Task: estimate the r2SCAN meta-GGA result for Nd3Ga5O12 garnet.
Answer: bulk over shear modulus 2.03, longitudinal sound speed 6.55 km/s, transverse sound speed 3.57 km/s, mean sound speed 3.98 km/s, Debye temperature 514 K and minimum lattice thermal conductivity 1.4 W/(m K)
In experiments on it, the longitudinal speed of sound is 6.487 km/s (garnet, cubic, 293 K, Hill average of single-crystal constants, ultrasonic pulse), the transverse speed of sound is 3.554 km/s (garnet, 293 K, Hill average of single-crystal elastic constants, ultrasonic pulse) and the Debye temperature is 513.4 K (garnet).